Calculated properties

Within DFT-PBEsol, the band of the O-H stretch of OH bonded to Hf (the 3rd highest in wavenumber of 3 such; one mode per cell) at the reacting site before the step Hf-O-H* + InMe3 → Hf-O-InMe2* + CH4 (earlier: HfCl4 binds at O-H and loses Cl as HCl, then H2O replaces the grafted group's Cl with OH, releasing HCl (three times)) on α-cristobalite SiO2(101) slab bearing 4.9 single silanols (≡Si-OH) per square nanometer of surface (1.6 nm² cell) (remark: not checked against measurements; rough, from few k-points) is found to have an infrared intensity per cell, sum of the two in-plane polarizations of 51 km/mol. The band of the bend of OH bonded to three Al (the lower in wavenumber of 2 such; 4 modes per cell) at the reacting site before the step O-H* + HfCl4 → O-HfCl3* + HCl on hydroxylated α-Al2O3(1-102), with 4.1 terminal OH and 4.1 bridging OH per nm² (1.2 nm² cell) was studied in DFT-PBEsol (remark: not checked against measurements; rough, from few k-points), where its infrared intensity per cell, sum of the two in-plane polarizations equals 330 km/mol. The band of the wag of H bonded to two B (mixed with the twist of BH2 bonded to B and N; wag of BH2 bonded to B and N; one mode per cell) at the reacting site after the step N-H* + B2H6 → N-B2H5* + H2 on β-phase Si3N4 (0001) surface with areal densities of 6.0 NH2/nm² and 6.0 NH/nm² (1.5 nm² cell) was studied in r2SCAN+rVV10 (remark: not checked against measurements; the product may have lower forms), where its infrared band strength per cell for out-of-plane polarisation equals 17 km/mol. Within r2SCAN+rVV10, the band of the bend of OH bonded to Ga and In (the 4th highest in wavenumber of 4 such; 2 modes per cell) at the reacting site after the step O-H* + WF6 → O-WF5* + HF on amorphous InGaZnO4 with 6.9 OH/nm² (1.2 nm² cell) (remark: not checked against measurements; one small patch, and a learned potential made the glass; the product may have lower forms) is found to have an infrared band strength per cell for out-of-plane polarisation of 10 km/mol. Within r2SCAN+rVV10, the band of the antisymmetric Hf-N stretch of N bonded to two C and Hf (mixed with the rock of CH3 bonded to C; skeletal bend at N bonded to two C and Hf; one mode per cell) at the reacting site after the step Si-H* + Hf(NEt2)4 → Si-Hf(NEt2)3* + HNEt2 on (2×1)-reconstructed Si(100) surface with each dimer atom capped by a single H (1.2 nm² cell) (remark: not checked against measurements; the product may have lower forms) is found to have an infrared band strength per cell for out-of-plane polarisation of 1.0 km/mol. Within r2SCAN+rVV10, the band of the bend of CH bonded to two C and Ir (mixed with the bend of CH bonded to two C and Pt; C-C stretch of CH bonded to two C and Pt; the highest in wavenumber of 6 such; one mode per cell) at the reacting site after the step Pt(MeCp)Me3 → Pt(MeCp)Me2* + Me* on bare Ir(111) (1.0 nm² cell) (remark: not checked against measurements; other bonds also changed, which the equation doesn't show; the product may have lower forms) is found to have an infrared band strength per cell for out-of-plane polarisation of 1.3 km/mol. Within rev-vdW-DF2, the band of the Si-N stretch of N bonded to two C, Hf and Si (mixed with the symmetric Si-C stretch of CH3 bonded to Si; symmetric N-C stretch of CH3 bonded to N; one mode per cell) at the reacting site after the step SiMe2(NMe2)2 → SiMe2(NMe2)* + NMe2* on bare monoclinic HfO2 (-111) slab (1.3 nm² cell) (remark: not checked against measurements; the product may have lower forms) is found to have an infrared band strength per cell for out-of-plane polarisation of 1.3 km/mol. The band of the antisymmetric C-H stretch of CH3 bonded to In (2 modes per cell) at the reacting site after the step InMe3 → InMe2* + Me* on bare Mo(110) (1.1 nm² cell) was studied in rev-vdW-DF2 (remark: not checked against measurements; the product may have lower forms), where its infrared band strength per cell for out-of-plane polarisation equals 0.3 km/mol.